We ran r2SCAN meta-GGA on Ti3Cu3Ga2 in Pmmm and found that its spin-wave stiffness coefficient is 139 meV Å² and its exchange stiffness A is 0.83 pJ/m.
We ran HSE06 hybrid DFT on Cs2DyPu2S6 in C2/m (remark: 4f levels left out) and found that its theoretical E_gap is 0.43 eV.
When Y2Ir3Zn in R-3m is calculated with r2SCAN meta-GGA, the EFG tensor eigenvalue V_zz for Ir is -27.8 ×10²¹ V/m², the iridium electric field gradient (EFG) asymmetry parameter is 0.82, the Ir quadrupolar coupling constant C_Q (absolute value) is 549 MHz and the max. NQR freq. (Ir) is 304 MHz.
When gold-197 Mössbauer spectra of Au4YSb in F-43m, #216 is calculated with r2SCAN meta-GGA, the ΔE_Q(Au) is -2.61 mm/s, the EFG tensor eigenvalue V_zz for Au is -24.6 ×10²¹ V/m² and the gold electric field gradient (EFG) asymmetry parameter is 0.00.
We ran r2SCAN meta-GGA on Hf2Sc7 in P-31m, #162 and found that its average Bader charge of Sc is 0.61 e and its average Bader charge of Hf is -1.83 e.
We ran r2SCAN meta-GGA on Ni7SnP2 in I4/mmm (remark: metallic, and in good metals electrons carry most of the heat) and found that its K/μ is 2.64, its P-wave velocity V_P is 5.97 km s⁻¹, its transverse sound velocity is 2.99 km s⁻¹, its mean sound speed is 3.36 km s⁻¹, its Debye temperature θ_D is 436 K and its minimum lattice thermal conductivity is 1.3 W/m·K.
We ran HSE06 hybrid DFT on P substituting for Ga (PGa) in InGaZnO4 glass (mean of the individual site values) (remark: this method failed its lab check; a learned potential made the glass; only 2 of 6 sites gave a value) and found that its donor ionization energy (+/0) is -0.14 eV.
We ran r2SCAN meta-GGA on La3IrC4 in C2/m and found that its EFG tensor eigenvalue V_zz for Ir is -59.7 ×10²¹ V/m², its iridium electric field gradient (EFG) asymmetry parameter is 0.22, its Ir quadrupolar coupling constant C_Q (absolute value) is 1178 MHz and its max. NQR freq. (Ir) is 593 MHz.
When a PbSe(100)/BaAl2Te4(100) heterostructure is calculated with r2SCAN+rVV10 with HSE06 band edges (remark: this method missed its lab check), the conduction-band edge of PbSe above that of BaAl2Te4 is -0.67 eV.
We ran r2SCAN + spin-orbit coupling on NiCo4 in I4/m, #87 and found that its μ_orb of Ni (spins ∥ a) is 0.040 Bohr magnetons.
We ran r2SCAN+rVV10 with HSE06 band edges on PbSe(111) covered by Cu3Al(100) (remark: this method failed a lab check: a barrier's change between two metals on one substrate) and found that its electron Schottky barrier is 0.11 eV and its hole Schottky barrier is 0.04 eV.
When BaRu2O6 in Pbam is calculated with r2SCAN + spin-orbit coupling, the Ru orbital moment for magnetization along the b axis is -0.022 Bohr magnetons and the orbital moment of Ru for c-axis magnetisation is -0.014 Bohr magnetons.
We ran HSE06 + spin-orbit coupling on Bi2Sr3BaO in I4mm, #107 and found that its undoped Seebeck coefficient at 300 K in the density-of-states scattering model is -368 μV/K.
When BaAu2SnSe4 in I222 is calculated with r2SCAN+rVV10, the rms displacement of Ba along the a axis at 298 K is 0.170 angstrom, the rms vibrational amplitude of Ba in the b direction at 298 K is 0.161 angstrom, the square root of the c-axis mean-square displacement (MSD) of Ba at 298 K is 0.125 angstrom, the rms displacement of Au along the a axis at 298 K is 0.134 angstrom, the rms vibrational amplitude of Au in the b direction at 298 K is 0.160 angstrom and the square root of the c-axis mean-square displacement (MSD) of Au at 298 K is 0.143 angstrom.
We ran r2SCAN meta-GGA on MgHgS2O8 in C2/m, #12 and found that its EFG tensor eigenvalue V_zz for Hg is -40.7 ×10²¹ V/m² and its mercury electric field gradient (EFG) asymmetry parameter is 0.32.
When Te-Sb glass (33 at.% Sb, balance Te) is calculated with r2SCAN with HSE06's shift (remark: a learned potential made the glass; this method failed a lab check: Tauc gap, between like materials), the theoretical Tauc gap is 0.641 eV.
When Ag5Pt in Cmmm, #65 is calculated with r2SCAN meta-GGA, the EFG tensor eigenvalue V_zz for Pt is -1.10 ×10²¹ V/m² and the platinum electric field gradient (EFG) asymmetry parameter is 0.78.
We ran r2SCAN+rVV10 with HSE06 band edges on P-6m2 InSe(0001) on Pnnm Bi2O2S(021) (remark: this method missed its lab check) and found that its conduction-band edge of InSe above that of Bi2O2S is -0.42 eV.
When the 197Au Mössbauer spectrum of AuGaSe2 in I-42m is calculated with r2SCAN+rVV10, the ΔE_Q(Au) is -5.60 mm/s, the EFG tensor eigenvalue V_zz for Au is -50.3 ×10²¹ V/m² and the gold electric field gradient (EFG) asymmetry parameter is 0.55.
We ran r2SCAN with HSE06 band edges on a native Nb interstitial (Nb_i) in monoclinic Nb2SrO6 (remark: further charges may be stable) and found that its zero-phonon energy for hole capture at a centre of charge +3 is 3.25 eV, its Franck–Condon shift for hole capture at charge +3 is 1.02 eV, its mean energy of the phonons coupled to hole capture by a centre of charge +3 is 66 meV, its E_em (radiative h⁺ capture, initial charge +3) is 2.23 eV and its 300 K emission peak width (FWHM) for capture of a VBM hole by the +3 charge state is 0.66 eV.
We ran r2SCAN meta-GGA on Ni5Ir4Ga4 in I4/m and found that its EFG tensor eigenvalue V_zz for Ir is 4.81 ×10²¹ V/m², its iridium electric field gradient (EFG) asymmetry parameter is 0.39, its Ir quadrupolar coupling constant C_Q (absolute value) is 94.9 MHz and its max. NQR freq. (Ir) is 48.7 MHz.
We ran G₀W₀@r2SCAN, plus r2SCAN's shift by spin-orbit coupling on bromargyrite (AgBr) (geometry optimized with r2SCAN) and found that its theoretical direct band gap is 3.94 eV. As measured, AgBr (phase not stated) has a smallest direct gap of 4.44 eV (4.2 K, exciton peak plus binding energy, optical absorption).
We ran r2SCAN meta-GGA on TaSr5N4F2 in Amm2, #38 and found that its average electron effective mass is 1.30 m_0.
When MgSrBaP2 in Cmc21, #36 is calculated with HSE06 + spin-orbit coupling, the S_c (undoped, 900 K) is 61 μV/K.
When gamma-MnO2H in P21/c, #14 is calculated with r2SCAN+U, the square root of the per-axis mean-square displacement (MSD) of Mn at 0 K is 0.039 angstrom, the square root of the per-axis mean-square displacement (MSD) of O at 0 K is 0.055 angstrom and the square root of the per-axis mean-square displacement (MSD) of H at 0 K is 0.117 angstrom.
When ZnHgTe2 in R3m, #160 is calculated with r2SCAN+rVV10, the EFG tensor eigenvalue V_zz for Hg is -2.00 ×10²¹ V/m², the mercury electric field gradient (EFG) asymmetry parameter is 0.00, the Hg quadrupolar coupling constant C_Q (absolute value) is 18.7 MHz and the max. NQR freq. (Hg) is 9.37 MHz.
When Rh2CrSn in P4/mmm is calculated with r2SCAN + spin-orbit coupling, the anisotropy constant K is -0.18 MJ/m³ and the magnetocrystalline anisotropy energy is -0.069 meV per magnetic atom.
We ran r2SCAN+rVV10 on Ba6IrS2I3 in C2/m and found that its E_form is -1.69 eV atom⁻¹.
When Cu2VHfGe4 in P4mm, #99 is calculated with r2SCAN meta-GGA, the Curie–Weiss temperature is 1.9 K.
We ran r2SCAN meta-GGA on Rb3IrF8 in P63mc and found that its EFG tensor eigenvalue V_zz for Ir is 43.1 ×10²¹ V/m² and its iridium electric field gradient (EFG) asymmetry parameter is 0.00.
When Cr3Te2S2 in C2/m, #12 is calculated with r2SCAN + spin-orbit coupling, the anisotropy constant K is 0.14 MJ/m³, the magnetocrystalline anisotropy energy is 0.044 meV per magnetic atom and the anisotropy field is 0.45 T.
We ran r2SCAN + spin-orbit coupling on AlCrW2 in Immm, #71 and found that its anisotropy constant K is 0.63 MJ/m³ and its magnetocrystalline anisotropy energy is 0.23 meV per magnetic atom.